Calculated properties

[rev-vdW-DF2] Mo(C6H6) adsorbed on Mo(110) precovered with 4.5 CN per nm², 1.12 nm² cell (remark: the layer rearranges into a higher form than its reference, and a lower one may exist): shortest molybdenum-molybdenum bond from adsorbate to surface = 2.67 Å, longest Mo–C bond in the adsorbed species = 2.38 Å, maximum C-C bond length within the adsorbate = 1.43 Å